r²SCAN+rVV10 predicts that Sb4Te3 (R-3m) has a states at the Fermi level per eV per atom of its element (Sb 5s) of 0.002, a states at the Fermi level per eV per atom of its element (Sb 5p) of 0.034, a states at the Fermi level per eV per atom of its element (Te 5s) of 0.003 and a states at the Fermi level per eV per atom of its element (Te 5p) of 0.017. DFT-r2SCAN gives HfTiNiRh (F-43m) a states at the Fermi level per eV per atom of its element (Hf 5d) of 0.74, a states at the Fermi level per eV per atom of its element (Ti 3d) of 1.53, a states at the Fermi level per eV per atom of its element (Ni 3d) of 0.72 and a states at the Fermi level per eV per atom of its element (Rh 4d) of 0.49. r²SCAN+rVV10 gives AlCr2Te4 (Fd-3m) a states at the Fermi level per eV per atom of its element (Al 3p) of 0.14, a states at the Fermi level per eV per atom of its element (Cr 3d) of 0.58, a states at the Fermi level per eV per atom of its element (Te 5s) of 0.044 and a states at the Fermi level per eV per atom of its element (Te 5p) of 0.17. DFT-r2SCAN predicts that Zr2Sb (C2/m) has a states at the Fermi level per eV per atom of its element (Zr 4d) of 0.71, a states at the Fermi level per eV per atom of its element (Sb 5s) of 0.007 and a states at the Fermi level per eV per atom of its element (Sb 5p) of 0.062. r²SCAN+rVV10 predicts that Ba2AsTe5 (Cm) has a states at the Fermi level per eV per atom of its element (Ba 5d) of 0.082, a states at the Fermi level per eV per atom of its element (As 4s) of 0.10, a states at the Fermi level per eV per atom of its element (As 4p) of 0.28, a states at the Fermi level per eV per atom of its element (Te 5s) of 0.023 and a states at the Fermi level per eV per atom of its element (Te 5p) of 0.29. DFT-r2SCAN gives DyCuCd (P-62m) a states at the Fermi level per eV per atom of its element (Dy 5d) of 1.02, a states at the Fermi level per eV per atom of its element (Cu 3d) of 0.077 and a states at the Fermi level per eV per atom of its element (Cd 4d) of 0.011. DFT-r2SCAN predicts that TaMnPt2 (P4/mmm) has a states at the Fermi level per eV per atom of its element (Ta 5d) of 0.35, a states at the Fermi level per eV per atom of its element (Mn 3d) of 0.29 and a states at the Fermi level per eV per atom of its element (Pt 5d) of 0.14. DFT-r2SCAN predicts that Zr3InB (Pm-3m) has a states at the Fermi level per eV per atom of its element (Zr 4d) of 0.85, a states at the Fermi level per eV per atom of its element (In 5s) of 0.00, a states at the Fermi level per eV per atom of its element (In 5p) of 0.015 and a states at the Fermi level per eV per atom of its element (B 2p) of 0.088. DFT-r2SCAN predicts that Hf2InAl (P4/mmm) has a states at the Fermi level per eV per atom of its element (Hf 5d) of 1.01, a states at the Fermi level per eV per atom of its element (In 5s) of 0.017, a states at the Fermi level per eV per atom of its element (In 5p) of 0.26 and a states at the Fermi level per eV per atom of its element (Al 3p) of 0.19. r²SCAN+U gives CaNiOs2O8 (Cmmm) a states at the Fermi level per eV per atom of its element (Ca 3d) of 0.034, a states at the Fermi level per eV per atom of its element (Ni 3d) of 0.090, a states at the Fermi level per eV per atom of its element (Os 5d) of 0.89 and a states at the Fermi level per eV per atom of its element (O 2p) of 0.16. DFT-r2SCAN gives CoRhIr2 (I-4m2) a states at the Fermi level per eV per atom of its element (Co 3d) of 1.27, a states at the Fermi level per eV per atom of its element (Rh 4d) of 0.79 and a states at the Fermi level per eV per atom of its element (Ir 5d) of 0.69. DFT-r2SCAN gives HfTi5Ru6 (Immm) a states at the Fermi level per eV per atom of its element (Hf 5d) of 0.13, a states at the Fermi level per eV per atom of its element (Ti 3d) of 0.21 and a states at the Fermi level per eV per atom of its element (Ru 4d) of 0.10.